DFT results

| Crystal | Space group | Case | Theory | Result |
|---|---|---|---|---|
| WNb₂Mo₄ | R3m, no. 160 | - | DFT-r2SCAN | density of states within about 0.2 eV of the Fermi level 0.772 states/eV per atom |
| Mg₂La₃Sn | Cmmm, no. 65 | -1.2% uniaxial strain along [010] | DFT-PBEsol | density of states within about 0.2 eV of the Fermi level 0.962 states/eV per atom; energy relative to the unstrained cell 0.493 meV/atom; uniaxial stress, positive in tension -0.452 GPa |
| HfBi2Sb | Cmc21 | - | AM05 | density of states within about 0.2 eV of the Fermi level 0.494 states/eV per atom |
| Hf₂Co₆C | Fm3̄m, no. 225 | no spin | DFT-r2SCAN | density of states within about 0.2 eV of the Fermi level 0.919 states/eV per atom |